Simulation summary

Crystal & Symmetry & System & Method & Remark & Result \\
\hline
Te2SO7 & Pmn21 & C on O's site, site 4b at 0.24 0.91 0.87 & r2SCAN+rVV10 with HSE06 band edges & further charges may be stable & emission bandwidth at 300 K for electron capture by a center of charge +2 0.67 eV \\
WO3 & P21/c & - & DFT-r2SCAN & - & electron polaron mass 1.4 m_0; h⁺ polaron eff. mass 14 m_0 \\
BaAgAuGeSe$_{4}$ & No. 5 & - & r2SCAN+rVV10 & - & r.m.s. amplitude of vibration of silver parallel to the a axis at 298 K 0.219 Å; rms displacement of Ag along the b axis at 298 K 0.164 Å; rms vibrational amplitude of silver in the c direction at 298 K 0.158 Å; r.m.s. amplitude of vibration of barium parallel to the a axis at 298 K 0.129 Å; rms displacement of Ba along the b axis at 298 K 0.117 Å; rms vibrational amplitude of barium in the c direction at 298 K 0.146 Å \\
CaMnN3 & Cmcm & - & DFT-r2SCAN & - & Curie–Weiss temperature 50 K \\
Ti$_{2}$Co$_{2}$IrPtZn$_{2}$ & No. 115 & - & DFT-r2SCAN & - & electric field gradient V$_{zz}$ at Ir -1.63 ×10²¹ V/m²; iridium electric field gradient (EFG) asymmetry parameter 0.01 \\
SnVS2 & R-3m & - & DFT-r2SCAN & - & daylight transmittance of a 10 nm film 43 % \\
Na$_{3}$FeS$_{3}$ & No. 14 & - & DFT-r2SCAN & - & Néel point 29 K; minimum spin-wave velocity 3.7 km s⁻¹ \\
cubic GaAs & - & $\mathrm{Pt_{i}}$ & DFT-HSE06 & further charges may be stable & E$_{ZPL}$ (electron capture, initial charge +1) 1.13 eV; d$_{FC}$ (electron capture, initial charge state +1) 0.19 eV; average phonon energy ⟨ħω⟩ for electron trapping at a defect of charge +1 21 meV; E$_{em}$ (radiative e⁻ capture, initial charge +1) 0.93 eV; emission bandwidth at 300 K for electron capture by a center of charge +1 0.24 eV \\
MnFe2 & Cmcm & - & r2SCAN+SOC & - & μ$_{orb}$ of Mn (spins ∥ c) 0.002 μB; Mn orbital magnetic moment (spin quantization axis along b) 0.002 μB \\
La$_{2}$CoSi & No. 38 & - & DFT-r2SCAN & - & Néel point 110 K; mean-field transition temperature T$_{MF}$ 202 K; spin-wave bandwidth 339 meV; maximum spin-wave velocity 83 km s⁻¹ \\
film of PdSn$_{4}$ on ZnO(000$\bar{1}$) & - & - & DFT-r2SCAN & - & interfacial energy γ 0.84 J/m2 \\
ZrFe & No. 221 & - & DFT-r2SCAN & - & mean spins by Hirshfeld partitioning (Fe) 1.39 μB \\
Pd$_{7}$In & No. 139 & - & DFT-r2SCAN & - & hyperbolic window width 0.00 eV \\
MnPt$_{9}$Ga$_{2}$ & No. 123 & - & r2SCAN+SOC & - & magnetocrystalline anisotropy constant 0.13 MJ/m³; E$_{MCA}$ 0.15 meV per magnetic atom; anisotropy field 1.1 T; magnetic hardness parameter κ 1.33; theoretical maximum energy product 18 kJ/m³ \\
P4/mmm MnGa(001) on Imma Zn2SnO4(001) [spinel (100)] & - & - & r2SCAN+rVV10 with HSE06 band edges & this method failed a lab check: a barrier's change between two metals on one substrate & E$_{c}$ − E$_{F}$ at the interface 0.23 eV; E$_{F}$ − E$_{v}$ at the interface 2.58 eV \\
KAu(SO4)2 & P-1 & 197Au Mössbauer spectrum & DFT-r2SCAN & - & quadrupole splitting ΔE$_{Q}$ of Au 0.69 mm/s; electric field gradient V$_{zz}$ at Au 6.29 ×10²¹ V/m²; gold electric field gradient (EFG) asymmetry parameter 0.40 \\